LDA run on zinc-blende HgSe(110) surface (#216), 8.7 Å thick film finished: CBM depth below vacuum = 5.0 eV